Computed values

## hexagonal BaNi2Si [P63/mmc, #194], neutral Si vacancy (VSi), cell size N_atoms = 32
r2SCAN meta-GGA results
average outward relaxation of the first-neighbor shell around the defect: -0.021 angstrom
largest displacement of a host atom: 0.040 angstrom

## cubic AgInBi [F-43m, #216]
PET-OMAD-S (machine-learned potential) results
ΔHf: 0.02 eV atom⁻¹

## orthorhombic ZrSe [Cmcm, #63]
r2SCAN meta-GGA results
compression modulus: 124 GPa

## trigonal Sc6Sn2O (0001) [P-3m1, #164], slab thickness = 5.1 Å
HSE06 hybrid DFT results
mean density of states in a window of roughly ±0.2 eV centred on EF: 0.554 states/eV per atom

## cubic CaHfIrGa [F-43m, #216]
HSE06 hybrid DFT results
calculated E_gap: 1.59 eV

## orthorhombic BaNi2Cu3 [Cmcm, #63], Pd-on-Ni substitution (PdNi), substituted fraction x = 1/8
r2SCAN meta-GGA results
lattice parameter along the a axis: 10.15 angstrom
length of lattice vector b: 7.984 angstrom
unit cell dimension c: 4.965 angstrom
average nearest-neighbor distance at the 8-coordinate dopant site: 2.537 angstrom
change in average atomic volume: 1.828 %

## simple cubic polonium
r2SCAN meta-GGA results
Hill-averaged Poisson ratio: 0.397

## BaAgCuSeS [C2/m]
BEEF-vdW results
remark: doubtful: the cell and its end members may not have kept one structure
mixing enthalpy with respect to Cmme BaAgCuSe2 and Cmme BaAgCuS2: 7.244 meV per atom

## hexagonal ordered TaSe1.5Te0.5 [P-6m2, #187], neutral Se vacancy (VSe) (site 2 of 3), 36-atom supercell, referenced to the pure elements
rev-vdW-DF2 results
defect formation energy: 2.62 eV

## trigonal RbLiCrO4 [P31c, #159]
HSE06 hybrid DFT results
calculated max. energy gap near EF: 4.572 eV
calculated E_gap (HOMO-LUMO): 4.572 eV

## InGa3Sb4 [Pm-3m]
DFT (PBEsol) results
remark: doubtful: the cell and its end members may not have kept one structure
mixing enthalpy with respect to Fm-3m InSb and Fm-3m GaSb: 24.73 meV per atom

## rhombohedral CoAg2Al2 [R3m, #160]
DFT (PBEsol) results
mean atomic volume: 14.8 Å3/atom